Computed values

formula & symmetry & functional & remark & energy of mixing ΔE$_{mix}$ (reference states: Y$_{5}$ScN$_{6}$ and Ga$_{5}$ScN$_{6}$, both in space group C2/m) [meV atom⁻¹] \\
\hline
ScGa$_{3}$Y$_{2}$N$_{6}$ & C2 & AM05 & doubtful: it includes the strain energy of another functional's geometry & 87.60 \\